Computed values

* MgCa4SrO6 (#12): SCAN (remark: doubtful: it includes the strain energy of another functional's geometry) energy of mixing from SrCa5O6 and SrMg5O6 in the C2/m structure 40.08 meV/atom
* Mg4CaSrO6 (#5): hybrid DFT (HSE06) energy of mixing from SrCa5O6 and SrMg5O6 in the C2/m structure 43.22 meV/atom